Relaxed structures from a DFT study of an adlayer of Cp on Al/Cu-terminated θ-CuAl2(101)

They can include metastable forms and reference structures, such as a clean host or a free molecule. Learned potentials proposed many of the starting structures, and made any amorphous part.

A slab (Al64C20Cu32H20), relaxed in rev-vdW-DF2 with the first 40 atoms held:
136
Lattice="14.366 0 0 -5.9777 13.0633 0 0 0 25" pbc="T T F"
Al 4.841 0.175 6
Al 9.481 1.808 6
Al -0.245 3.441 6
Al 4.395 5.074 6
Al 9.035 6.707 6
Al -0.691 8.339 6
Al 3.949 9.972 6
Al 8.589 11.605 6
Cu 0.677 1.055 6.348
Cu 5.317 2.688 6.348
Cu 9.958 4.321 6.348
Cu 0.232 5.954 6.348
Cu 4.872 7.587 6.348
Cu 9.512 9.22 6.348
Cu -0.214 10.852 6.348
Cu 4.426 12.485 6.348
Al 12.49 0.901 6.696
Al 2.764 2.534 6.696
Al 7.404 4.167 6.696
Al -2.322 5.8 6.696
Al 2.318 7.433 6.696
Al 6.958 9.066 6.696
Al -2.768 10.699 6.696
Al 1.872 12.332 6.696
Al 7.045 1.556 7.896
Al 11.685 3.189 7.896
Al 1.959 4.822 7.896
Al 6.599 6.455 7.896
Al -3.127 8.088 7.896
Al 1.513 9.721 7.896
Al 6.153 11.353 7.896
Al -3.573 12.986 7.896
Cu 4.492 1.402 8.244
Cu 9.132 3.035 8.244
Cu -0.594 4.668 8.244
Cu 4.046 6.301 8.244
Cu 8.686 7.934 8.244
Cu -1.04 9.567 8.244
Cu 3.6 11.2 8.244
Cu 8.24 12.833 8.244
Al 10.063 0.646 8.589
Al 0.271 2.283 8.604
Al 4.978 3.912 8.589
Al 9.551 5.549 8.605
Al -0.109 7.178 8.589
Al 4.465 8.815 8.605
Al 9.172 10.443 8.589
Al -0.621 12.081 8.605
Al 2.744 2.51 9.683
Al -2.342 5.776 9.684
Al 6.939 9.042 9.683
Al 1.852 12.307 9.684
Al 12.481 0.849 9.815
Al 7.396 4.115 9.816
Al 2.309 7.381 9.815
Al -2.776 10.647 9.816
Cu 8.274 1.736 10.1
Cu 3.189 5.002 10.099
Cu -1.898 8.267 10.1
Cu 7.383 11.533 10.099
Cu 3.603 0.111 10.245
Cu -1.483 3.377 10.245
Cu 7.797 6.643 10.245
Cu 2.711 9.909 10.245
Al 5.717 1.532 10.448
Al 0.631 4.799 10.447
Al 9.911 8.064 10.448
Al 4.825 11.331 10.447
Al 10.336 3.136 10.545
Al 5.251 6.402 10.546
Al 0.164 9.668 10.545
Al -4.921 12.933 10.546
Al 9.933 0.555 11.598
Al 0.274 2.24 11.611
Al 4.847 3.821 11.599
Al 9.554 5.504 11.611
Al -0.239 7.087 11.598
Al 4.467 8.771 11.611
Al 9.041 10.353 11.599
Al -0.617 12.036 11.611
Cu 7.423 0.357 11.94
Cu 2.337 3.624 11.938
Cu -2.749 6.888 11.94
Cu 6.53 10.156 11.938
Cu 12.064 1.93 12.117
Cu 6.979 5.197 12.12
Cu 1.892 8.462 12.117
Cu -3.193 11.729 12.12
Al 2.809 1.305 12.314
Al 7.307 2.751 12.331
Al 12.09 4.568 12.317
Al 2.223 6.017 12.33
Al 7.002 7.836 12.314
Al -2.865 9.282 12.331
Al 1.919 11.1 12.317
Al 6.417 12.548 12.33
C 2.627 0.785 14.409
C 11.972 2.573 14.364
C 11.878 4.015 14.41
C 6.867 5.874 14.364
C 6.826 7.321 14.409
C 1.8 9.105 14.364
C 1.707 10.548 14.411
C -3.304 12.402 14.365
H 11.126 1.899 14.494
C -1.024 2.238 14.506
H 5.996 5.232 14.487
C 8.222 5.49 14.514
H 0.954 8.432 14.494
C 3.169 8.769 14.506
H -4.172 11.756 14.488
C -1.947 12.023 14.513
C 4.822 0.13 14.632
C 3.978 1.244 14.59
H 13.73 1.222 14.563
C -0.272 3.431 14.622
C -1.152 4.519 14.583
H 8.574 4.461 14.575
C 9.017 6.657 14.634
H 3.558 7.753 14.562
C 8.179 7.774 14.591
C 3.923 9.963 14.621
H -1.591 10.996 14.574
C 3.043 11.051 14.582
H 5.906 0.171 14.716
H 1.736 1.358 14.669
H 4.282 2.286 14.678
H 0.811 3.508 14.699
H 10.967 4.559 14.66
H -0.884 5.57 14.677
H 10.102 6.693 14.719
H 5.938 7.897 14.67
H 8.486 8.815 14.679
H 5.006 10.039 14.697
H 0.796 11.093 14.66
H 3.312 12.102 14.676

A slab (Al64C20Cu32H20), relaxed in rev-vdW-DF2 with the first 40 atoms held:
136
Lattice="14.366 0 0 -5.9777 13.0633 0 0 0 25" pbc="T T F"
Al 4.841 0.175 6
Al 9.481 1.808 6
Al -0.245 3.441 6
Al 4.395 5.074 6
Al 9.035 6.707 6
Al -0.691 8.339 6
Al 3.949 9.972 6
Al 8.589 11.605 6
Cu 0.677 1.055 6.348
Cu 5.317 2.688 6.348
Cu 9.958 4.321 6.348
Cu 0.232 5.954 6.348
Cu 4.872 7.587 6.348
Cu 9.512 9.22 6.348
Cu -0.214 10.852 6.348
Cu 4.426 12.485 6.348
Al 12.49 0.901 6.696
Al 2.764 2.534 6.696
Al 7.404 4.167 6.696
Al -2.322 5.8 6.696
Al 2.318 7.433 6.696
Al 6.958 9.066 6.696
Al -2.768 10.699 6.696
Al 1.872 12.332 6.696
Al 7.045 1.556 7.896
Al 11.685 3.189 7.896
Al 1.959 4.822 7.896
Al 6.599 6.455 7.896
Al -3.127 8.088 7.896
Al 1.513 9.721 7.896
Al 6.153 11.353 7.896
Al -3.573 12.986 7.896
Cu 4.492 1.402 8.244
Cu 9.132 3.035 8.244
Cu -0.594 4.668 8.244
Cu 4.046 6.301 8.244
Cu 8.686 7.934 8.244
Cu -1.04 9.567 8.244
Cu 3.6 11.2 8.244
Cu 8.24 12.833 8.244
Al 10.065 0.646 8.589
Al 0.271 2.283 8.605
Al 4.978 3.912 8.589
Al 9.552 5.549 8.604
Al -0.107 7.178 8.589
Al 4.465 8.815 8.605
Al 9.172 10.444 8.589
Al -0.62 12.08 8.605
Al 2.745 2.51 9.684
Al -2.341 5.776 9.683
Al 6.939 9.042 9.684
Al 1.853 12.307 9.683
Al 12.482 0.849 9.816
Al 7.396 4.115 9.815
Al 2.31 7.381 9.816
Al -2.776 10.646 9.815
Cu 8.276 1.735 10.099
Cu 3.189 5.001 10.1
Cu -1.896 8.267 10.099
Cu 7.383 11.533 10.1
Cu 3.604 0.11 10.245
Cu -1.482 3.376 10.245
Cu 7.798 6.642 10.245
Cu 2.713 9.908 10.245
Al 5.718 1.533 10.448
Al 0.631 4.798 10.448
Al 9.912 8.064 10.448
Al 4.825 11.33 10.448
Al 10.338 3.136 10.546
Al 5.251 6.402 10.546
Al 0.166 9.667 10.546
Al -4.92 12.933 10.546
Al 9.933 0.555 11.6
Al 0.276 2.239 11.611
Al 4.848 3.821 11.598
Al 9.555 5.505 11.612
Al -0.238 7.087 11.6
Al 4.47 8.77 11.611
Al 9.042 10.352 11.599
Al -0.617 12.037 11.612
Cu 7.424 0.358 11.938
Cu 2.338 3.623 11.939
Cu -2.748 6.89 11.938
Cu 6.532 10.155 11.939
Cu 12.066 1.931 12.12
Cu 6.979 5.196 12.118
Cu 1.895 8.463 12.12
Cu -3.192 11.728 12.118
Al 2.812 1.303 12.316
Al 7.31 2.751 12.33
Al 12.091 4.57 12.313
Al 2.222 6.016 12.331
Al 7.007 7.835 12.316
Al -2.861 9.283 12.33
Al 1.918 11.101 12.313
Al 6.416 12.548 12.331
C 2.614 0.755 14.41
C 11.966 2.603 14.363
C 11.921 4.05 14.409
C 6.894 5.843 14.364
C 6.808 7.286 14.41
C 1.794 9.135 14.363
C 1.749 10.581 14.409
C -3.278 12.375 14.364
H 11.098 1.959 14.49
C 13.322 2.223 14.509
H 6.044 5.174 14.495
C 8.261 5.5 14.506
H 0.925 8.49 14.49
C 3.15 8.754 14.509
H -4.128 11.707 14.495
C -1.911 12.031 14.506
C 4.827 0.158 14.622
H 13.678 1.195 14.569
C 3.953 1.251 14.583
C -0.251 3.392 14.629
C -1.093 4.507 14.589
H 8.645 4.482 14.563
C 9.021 6.689 14.622
H 3.506 7.726 14.569
C 8.147 7.782 14.583
C 3.943 9.923 14.629
H -1.528 11.013 14.563
C 3.101 11.038 14.589
H 5.91 0.228 14.699
H 1.707 1.304 14.664
H 4.229 2.3 14.675
H 0.834 3.432 14.712
H 11.032 4.623 14.673
H -0.788 5.549 14.677
H 10.104 6.76 14.699
H 5.901 7.835 14.664
H 8.422 8.832 14.675
H 5.027 9.963 14.712
H 0.86 11.154 14.673
H 3.406 12.08 14.677

A slab (Al64C25Cu32H25), relaxed in rev-vdW-DF2 with the first 40 atoms held:
146
Lattice="14.366 0 0 -5.9777 13.0633 0 0 0 25" pbc="T T F"
Al 4.841 0.175 6
Al 9.481 1.808 6
Al -0.245 3.441 6
Al 4.395 5.074 6
Al 9.035 6.707 6
Al -0.691 8.339 6
Al 3.949 9.972 6
Al 8.589 11.605 6
Cu 0.677 1.055 6.348
Cu 5.317 2.688 6.348
Cu 9.958 4.321 6.348
Cu 0.232 5.954 6.348
Cu 4.872 7.587 6.348
Cu 9.512 9.22 6.348
Cu -0.214 10.852 6.348
Cu 4.426 12.485 6.348
Al 12.49 0.901 6.696
Al 2.764 2.534 6.696
Al 7.404 4.167 6.696
Al -2.322 5.8 6.696
Al 2.318 7.433 6.696
Al 6.958 9.066 6.696
Al -2.768 10.699 6.696
Al 1.872 12.332 6.696
Al 7.045 1.556 7.896
Al 11.685 3.189 7.896
Al 1.959 4.822 7.896
Al 6.599 6.455 7.896
Al -3.127 8.088 7.896
Al 1.513 9.721 7.896
Al 6.153 11.353 7.896
Al -3.573 12.986 7.896
Cu 4.492 1.402 8.244
Cu 9.132 3.035 8.244
Cu -0.594 4.668 8.244
Cu 4.046 6.301 8.244
Cu 8.686 7.934 8.244
Cu -1.04 9.567 8.244
Cu 3.6 11.2 8.244
Cu 8.24 12.833 8.244
Al 10.025 0.626 8.607
Al 0.3 2.294 8.588
Al 4.978 3.91 8.592
Al 9.56 5.546 8.603
Al -0.122 7.178 8.584
Al 4.449 8.817 8.582
Al 9.143 10.461 8.604
Al -0.618 12.079 8.616
Al 6.934 9.034 9.641
Al 12.479 0.88 9.671
Al 2.754 2.511 9.699
Al -2.326 5.772 9.72
Al 1.847 12.297 9.716
Al 7.394 4.117 9.819
Al 2.297 7.382 9.812
Al -2.785 10.647 9.817
Cu 8.266 1.729 10.102
Cu 3.19 4.999 10.1
Cu -1.903 8.273 10.13
Cu -1.472 3.392 10.193
Cu 7.805 6.635 10.213
Cu 2.697 9.916 10.209
Cu 7.352 11.599 10.187
Cu 3.615 0.105 10.25
Al 5.728 1.524 10.473
Al 10.353 3.128 10.509
Al 0.62 4.809 10.451
Al 9.903 8.042 10.464
Al 4.775 11.418 10.509
Al -4.9 12.929 10.523
Al 5.291 6.346 10.551
Al 0.174 9.669 10.579
Al 4.484 8.732 11.46
Al 0.237 2.199 11.581
Al 4.85 3.809 11.606
Al 9.577 5.458 11.561
Al -0.229 7.086 11.606
Al 9.035 10.335 11.579
Al -0.623 12.043 11.647
Al 9.919 0.613 11.712
Cu 12.059 1.917 11.928
Cu 2.295 3.624 11.933
Cu 6.494 10.138 11.856
Cu 7.431 0.354 11.979
Cu -2.762 6.872 11.969
Cu 6.999 5.191 12.14
Cu 1.913 8.442 12.116
Cu -3.201 11.732 12.123
Al 2.787 1.307 12.31
Al 7.403 2.767 12.329
Al 2.268 6.011 12.325
Al 7.003 7.837 12.3
Al -2.886 9.285 12.349
Al 1.889 11.083 12.349
Al 12.09 4.536 12.41
Al 6.528 12.699 12.539
H 3.337 8.433 14.194
H 5.399 10.791 14.164
H 8.33 5.332 14.32
C 7.402 5.903 14.316
C 2.401 8.986 14.267
C 2.439 0.841 14.411
H 12.795 2.886 14.375
C 12.435 3.916 14.406
C 7.348 7.367 14.352
C 2.328 10.448 14.351
C -3.366 12.476 14.373
C 3.748 1.422 14.531
H -0.006 5.084 14.486
H 8.239 7.978 14.538
H 3.226 11.054 14.496
H -1.529 11.224 14.524
H 8.002 11.401 14.476
H -4.166 11.751 14.504
C 5.775 11.772 14.457
C -1.976 12.213 14.476
C 4.691 0.383 14.559
H 5.769 0.523 14.591
H 1.501 1.362 14.594
H 3.952 2.487 14.627
C -1.084 5.066 14.642
C 7.182 12.104 14.62
C 6.139 5.426 14.713
H 10.23 3.636 14.8
C 11.096 4.298 14.813
H 5.865 4.377 14.805
C 6.035 7.702 14.847
C 1.199 8.48 14.8
H 0.944 7.425 14.884
C 5.304 6.532 15.021
H 5.68 8.717 15.027
C 1.081 10.75 15
C 5.027 12.832 15.031
H 3.942 12.919 15.05
C -1.892 6.099 15.124
C 11.138 5.627 15.232
C 0.392 9.561 15.228
H 0.734 11.752 15.239
C 13.215 0.279 15.309
H 4.263 6.465 15.335
H -1.561 7.109 15.36
C 11.902 0.714 15.555
H -0.243 0.799 15.604
H 10.287 6.221 15.561
H -0.603 9.471 15.66
H 11.621 1.643 16.046

A slab (Al64C25Cu32H25), relaxed in rev-vdW-DF2 with the first 40 atoms held:
146
Lattice="14.366 0 0 -5.9777 13.0633 0 0 0 25" pbc="T T F"
Al 4.841 0.175 6
Al 9.481 1.808 6
Al -0.245 3.441 6
Al 4.395 5.074 6
Al 9.035 6.707 6
Al -0.691 8.339 6
Al 3.949 9.972 6
Al 8.589 11.605 6
Cu 0.677 1.055 6.348
Cu 5.317 2.688 6.348
Cu 9.958 4.321 6.348
Cu 0.232 5.954 6.348
Cu 4.872 7.587 6.348
Cu 9.512 9.22 6.348
Cu -0.214 10.852 6.348
Cu 4.426 12.485 6.348
Al 12.49 0.901 6.696
Al 2.764 2.534 6.696
Al 7.404 4.167 6.696
Al -2.322 5.8 6.696
Al 2.318 7.433 6.696
Al 6.958 9.066 6.696
Al -2.768 10.699 6.696
Al 1.872 12.332 6.696
Al 7.045 1.556 7.896
Al 11.685 3.189 7.896
Al 1.959 4.822 7.896
Al 6.599 6.455 7.896
Al -3.127 8.088 7.896
Al 1.513 9.721 7.896
Al 6.153 11.353 7.896
Al -3.573 12.986 7.896
Cu 4.492 1.402 8.244
Cu 9.132 3.035 8.244
Cu -0.594 4.668 8.244
Cu 4.046 6.301 8.244
Cu 8.686 7.934 8.244
Cu -1.04 9.567 8.244
Cu 3.6 11.2 8.244
Cu 8.24 12.833 8.244
Al 10.019 0.651 8.592
Al 0.254 2.295 8.568
Al 4.987 3.914 8.611
Al 9.566 5.553 8.582
Al -0.12 7.194 8.594
Al 4.477 8.794 8.602
Al 9.212 10.437 8.633
Al -0.599 12.073 8.553
Al 2.701 2.495 9.681
Al -2.342 5.784 9.656
Al 6.942 9.061 9.665
Al 12.492 0.854 9.799
Al 7.431 4.157 9.782
Al 2.299 7.382 9.79
Al -2.732 10.678 9.837
Al 1.822 12.271 9.752
Cu 3.166 4.994 10.095
Cu -1.893 8.305 10.135
Cu 7.418 11.537 10.112
Cu 3.611 0.101 10.16
Cu 8.26 1.74 10.19
Cu -1.49 3.375 10.239
Cu 7.811 6.662 10.214
Cu 2.751 9.868 10.193
Al 4.915 11.292 10.373
Al 5.705 1.476 10.473
Al 0.62 4.788 10.475
Al 5.252 6.422 10.499
Al 9.899 8.095 10.459
Al 0.239 9.624 10.519
Al -4.898 12.964 10.531
Al 10.33 3.182 10.557
Al -0.535 11.962 11.397
Al 10.034 0.569 11.497
Al 0.278 2.234 11.601
Al 4.805 3.843 11.556
Al 9.575 5.542 11.573
Al -0.225 7.077 11.595
Al 4.513 8.73 11.615
Al 9.061 10.408 11.659
Cu -2.737 6.917 11.889
Cu 2.328 3.632 11.995
Cu 6.932 5.267 12.048
Cu 6.542 10.162 11.955
Cu 7.471 0.233 12.055
Cu 12.089 1.931 12.12
Cu 1.888 8.485 12.116
Cu -3.188 11.84 12.121
Al 2.843 1.323 12.229
Al 7.194 2.826 12.214
Al 12.13 4.608 12.294
Al 2.29 6.054 12.286
Al 7.176 7.893 12.267
Al 2.847 11.193 12.262
Al 6.477 12.55 12.343
Al -2.876 9.356 12.361
H -1.379 11.909 13.974
H 0.632 10.29 14.053
C 1.64 9.915 14.218
C -2.266 11.321 14.195
H 8.736 0.686 14.322
C 7.691 0.992 14.296
C 7.275 2.399 14.277
H 9.066 4.611 14.282
C 8.525 5.554 14.288
C 7.106 5.718 14.269
H 10.197 7.003 14.332
C 2.852 10.735 14.317
C 11.966 2.682 14.363
C 12.068 4.133 14.394
C 9.127 6.818 14.372
C 6.849 7.125 14.368
C 8.111 7.799 14.427
C -2.261 9.874 14.397
H 11.038 2.126 14.485
C 13.274 2.169 14.516
H 6.364 4.957 14.489
C 1.984 8.592 14.511
H -1.345 9.283 14.486
H 13.534 1.114 14.587
H 7.973 3.162 14.629
C -0.183 3.254 14.635
C -0.906 4.445 14.586
H 5.879 7.575 14.567
H 1.282 7.772 14.642
H 8.252 8.868 14.566
C 6.585 0.23 14.697
C 5.894 2.403 14.713
H 0.897 3.171 14.726
H 11.253 4.787 14.708
H -0.494 5.451 14.655
C 3.903 9.827 14.738
H 2.812 11.745 14.733
C -3.472 11.822 14.726
H 5.258 3.282 14.816
C 3.382 8.553 14.846
H -3.766 12.87 14.76
C 5.484 1.101 14.93
H 4.935 10.126 14.918
H 0.606 12.222 14.87
H 3.913 7.647 15.133
C -3.463 9.576 15.126
H 4.487 0.791 15.234
C -4.207 10.741 15.278
H -3.737 8.595 15.502
H 9.18 10.821 15.749

A slab (Al64C25Cu32H25), relaxed in rev-vdW-DF2 with the first 40 atoms held:
146
Lattice="14.366 0 0 -5.9777 13.0633 0 0 0 25" pbc="T T F"
Al 4.841 0.175 6
Al 9.481 1.808 6
Al -0.245 3.441 6
Al 4.395 5.074 6
Al 9.035 6.707 6
Al -0.691 8.339 6
Al 3.949 9.972 6
Al 8.589 11.605 6
Cu 0.677 1.055 6.348
Cu 5.317 2.688 6.348
Cu 9.958 4.321 6.348
Cu 0.232 5.954 6.348
Cu 4.872 7.587 6.348
Cu 9.512 9.22 6.348
Cu -0.214 10.852 6.348
Cu 4.426 12.485 6.348
Al 12.49 0.901 6.696
Al 2.764 2.534 6.696
Al 7.404 4.167 6.696
Al -2.322 5.8 6.696
Al 2.318 7.433 6.696
Al 6.958 9.066 6.696
Al -2.768 10.699 6.696
Al 1.872 12.332 6.696
Al 7.045 1.556 7.896
Al 11.685 3.189 7.896
Al 1.959 4.822 7.896
Al 6.599 6.455 7.896
Al -3.127 8.088 7.896
Al 1.513 9.721 7.896
Al 6.153 11.353 7.896
Al -3.573 12.986 7.896
Cu 4.492 1.402 8.244
Cu 9.132 3.035 8.244
Cu -0.594 4.668 8.244
Cu 4.046 6.301 8.244
Cu 8.686 7.934 8.244
Cu -1.04 9.567 8.244
Cu 3.6 11.2 8.244
Cu 8.24 12.833 8.244
Al 10.028 0.625 8.607
Al 0.302 2.292 8.59
Al 4.977 3.91 8.591
Al 9.561 5.547 8.603
Al -0.119 7.179 8.584
Al 4.452 8.817 8.579
Al 9.144 10.462 8.606
Al -0.616 12.078 8.615
Al 6.935 9.038 9.646
Al 12.481 0.881 9.671
Al 2.754 2.51 9.7
Al -2.324 5.77 9.72
Al 1.849 12.297 9.712
Al 7.394 4.117 9.816
Al 2.3 7.38 9.814
Al -2.783 10.647 9.815
Cu 8.27 1.728 10.099
Cu 3.19 4.997 10.105
Cu -1.901 8.271 10.127
Cu 3.622 0.102 10.25
Cu -1.466 3.391 10.191
Cu 7.805 6.637 10.215
Cu 2.698 9.913 10.202
Cu 7.355 11.599 10.189
Al 5.733 1.521 10.474
Al 10.353 3.131 10.505
Al 0.621 4.805 10.452
Al 9.901 8.045 10.464
Al 4.777 11.42 10.509
Al -4.894 12.931 10.524
Al 5.291 6.345 10.553
Al 0.174 9.671 10.582
Al 4.491 8.737 11.447
Al 0.243 2.195 11.594
Al 4.856 3.807 11.605
Al 9.576 5.459 11.561
Al -0.23 7.087 11.607
Al 9.035 10.336 11.587
Al 9.925 0.617 11.715
Al -0.614 12.043 11.655
Cu 12.057 1.926 11.924
Cu 2.298 3.619 11.941
Cu 6.496 10.147 11.868
Cu 7.44 0.353 11.977
Cu -2.764 6.872 11.964
Cu 7.003 5.188 12.139
Cu 1.912 8.443 12.114
Cu -3.197 11.729 12.121
Al 2.823 1.31 12.31
Al 7.422 2.768 12.323
Al 2.249 6.006 12.33
Al 6.996 7.838 12.302
Al -2.883 9.283 12.343
Al 1.915 11.084 12.335
Al 12.091 4.536 12.407
Al 6.546 12.713 12.526
H 3.356 8.369 14.146
C 2.449 8.964 14.248
H 5.648 10.768 14.23
H 8.348 5.347 14.318
C 7.41 5.9 14.314
C 2.452 10.429 14.31
C 2.493 0.747 14.412
H 12.818 2.942 14.396
C 12.449 3.967 14.416
C 7.328 7.363 14.356
H 3.388 10.991 14.366
C -3.245 12.393 14.368
C 4.767 0.394 14.527
H 5.838 0.581 14.548
C 3.774 1.39 14.511
H -0.004 5.154 14.485
H -1.348 11.228 14.49
H -4.004 11.63 14.531
H 8.191 11.62 14.471
C 5.938 11.793 14.469
C -1.842 12.196 14.451
H 1.532 1.221 14.597
H 3.928 2.463 14.618
C -1.082 5.127 14.642
H 8.205 7.99 14.553
C 7.312 12.243 14.629
C 6.155 5.398 14.705
H 10.247 3.67 14.812
H 5.901 4.343 14.793
C 11.106 4.34 14.819
C 6.006 7.671 14.847
C 1.263 8.526 14.87
C 5.297 6.486 15.013
H 0.962 7.486 14.986
H 5.629 8.677 15.029
C 1.268 10.803 15.033
C 5.103 12.8 15.029
C -1.899 6.158 15.113
H 4.015 12.794 15.058
C 11.135 5.673 15.225
C 13.242 0.429 15.291
H 4.256 6.399 15.322
H -1.578 7.174 15.338
C 0.541 9.65 15.33
H 0.979 11.825 15.267
C 11.895 0.76 15.531
H 10.278 6.262 15.55
H -0.266 1.037 15.569
H -0.425 9.617 15.831
H 11.541 1.674 16.003

A slab (Al64C25Cu32H25), relaxed in rev-vdW-DF2 with the first 40 atoms held:
146
Lattice="14.366 0 0 -5.9777 13.0633 0 0 0 25" pbc="T T F"
Al 4.841 0.175 6
Al 9.481 1.808 6
Al -0.245 3.441 6
Al 4.395 5.074 6
Al 9.035 6.707 6
Al -0.691 8.339 6
Al 3.949 9.972 6
Al 8.589 11.605 6
Cu 0.677 1.055 6.348
Cu 5.317 2.688 6.348
Cu 9.958 4.321 6.348
Cu 0.232 5.954 6.348
Cu 4.872 7.587 6.348
Cu 9.512 9.22 6.348
Cu -0.214 10.852 6.348
Cu 4.426 12.485 6.348
Al 12.49 0.901 6.696
Al 2.764 2.534 6.696
Al 7.404 4.167 6.696
Al -2.322 5.8 6.696
Al 2.318 7.433 6.696
Al 6.958 9.066 6.696
Al -2.768 10.699 6.696
Al 1.872 12.332 6.696
Al 7.045 1.556 7.896
Al 11.685 3.189 7.896
Al 1.959 4.822 7.896
Al 6.599 6.455 7.896
Al -3.127 8.088 7.896
Al 1.513 9.721 7.896
Al 6.153 11.353 7.896
Al -3.573 12.986 7.896
Cu 4.492 1.402 8.244
Cu 9.132 3.035 8.244
Cu -0.594 4.668 8.244
Cu 4.046 6.301 8.244
Cu 8.686 7.934 8.244
Cu -1.04 9.567 8.244
Cu 3.6 11.2 8.244
Cu 8.24 12.833 8.244
Al 10.039 0.664 8.599
Al 0.246 2.294 8.569
Al 4.987 3.913 8.61
Al 9.555 5.556 8.58
Al -0.117 7.188 8.591
Al 4.471 8.806 8.599
Al 9.206 10.434 8.637
Al -0.604 12.073 8.55
Al 2.7 2.486 9.683
Al -2.347 5.784 9.651
Al 6.938 9.059 9.661
Al 1.858 12.306 9.656
Al 12.491 0.86 9.804
Al 7.426 4.155 9.81
Al 2.31 7.373 9.8
Al -2.736 10.673 9.835
Cu 3.161 4.992 10.094
Cu -1.894 8.299 10.134
Cu 7.406 11.54 10.104
Cu 3.604 0.097 10.162
Cu 8.256 1.768 10.188
Cu -1.491 3.381 10.241
Cu 7.803 6.66 10.22
Cu 2.744 9.882 10.219
Al 5.677 1.509 10.45
Al 4.842 11.314 10.441
Al 0.613 4.779 10.459
Al 5.243 6.444 10.507
Al 9.889 8.098 10.463
Al 0.223 9.596 10.506
Al -4.904 12.957 10.533
Al 10.34 3.162 10.554
Al -0.548 11.979 11.395
Al 4.798 3.86 11.541
Al 9.969 0.542 11.557
Al 0.261 2.222 11.605
Al 9.568 5.532 11.564
Al -0.248 7.06 11.609
Al 4.505 8.777 11.617
Al 9.073 10.409 11.662
Cu 7.422 0.293 11.945
Cu -2.755 6.914 11.889
Cu 6.555 10.17 11.938
Cu 2.32 3.607 11.979
Cu 12.071 1.942 12.124
Cu 6.936 5.25 12.061
Cu 1.913 8.431 12.108
Cu -3.182 11.835 12.128
Al 2.803 1.299 12.257
Al 7.122 2.787 12.279
Al 12.118 4.609 12.3
Al 2.215 6.003 12.306
Al 7.09 7.874 12.269
Al -2.837 9.359 12.343
Al 1.984 11.047 12.262
Al 6.432 12.56 12.314
H -1.413 12.175 13.975
H -0.924 9.548 14.108
C -1.914 9.992 14.239
C -2.177 11.422 14.171
C 7.057 2.405 14.333
H 9.007 4.609 14.305
C 8.484 5.564 14.3
C 7.069 5.746 14.276
C 1.911 9.048 14.333
C 11.938 2.688 14.359
C 12.049 4.137 14.399
C 9.102 6.823 14.391
H 10.172 7.002 14.358
C 6.828 7.16 14.376
C 8.102 7.813 14.448
C 1.917 10.499 14.353
H 11.005 2.137 14.478
C 13.243 2.166 14.512
H 6.321 4.997 14.514
H 1.027 8.432 14.494
C 3.249 8.622 14.504
C 3.281 10.906 14.55
H 13.497 1.109 14.58
C -0.209 3.245 14.638
H 5.042 3.448 14.605
C -0.924 4.441 14.595
H 3.563 7.582 14.58
H 5.866 7.606 14.621
H 8.261 8.882 14.571
C 4.081 9.764 14.618
H 1.045 11.1 14.608
H 3.64 11.932 14.611
H 8.429 0.64 14.715
C 7.415 1.034 14.736
C 5.655 2.557 14.738
H 0.871 3.156 14.732
H 7.763 3.182 14.657
H 11.235 4.794 14.711
H -0.505 5.444 14.671
H 5.164 9.768 14.72
C -3.392 11.659 14.855
C -2.975 9.42 15.015
H -3.86 12.633 14.989
C 6.31 0.444 15.311
C 5.218 1.374 15.285
H -3.042 8.374 15.301
C -3.882 10.431 15.352
H 4.213 1.175 15.655
H 0.285 12.516 15.758
H 9.557 10.298 15.906
